DFT results

B1 lithium chloride; r2SCAN; static relative permittivity: 12 [measured: static permittivity = 11.05 (298 K, at 2 MHz)]
CuCr(PO4)2 [P2_1/m], 300 K; r²SCAN+U; phonon thermal conductivity: 8.1 W/mK; lattice thermal conductivity κl in the absence of isotopic disorder: 8.2 W/mK; lattice thermal conductivity including grain-boundary scattering (100 nm grains): 5.1 W/mK; thermal diffusivity of the lattice: 3.2 mm²/s; constant-volume heat capacity: 2.56 MJ/(m³ K); Cv-weighted anharmonic phonon linewidth as % of frequency: 1.3
NaBa4Sb3O12 [Im-3m], at 600 K; r2SCAN; median mean free path Λ of thermal energy carriers: 11 nm; median phonon group velocity (heat-carrying modes): 2.8 km/s; median phonon scattering time for heat-carrying modes: 3.3 ps
Ag2HgGeTe4 [I-42m]; r²SCAN+rVV10; D(EF) with spin-orbit interaction: 0.02 per eV per atom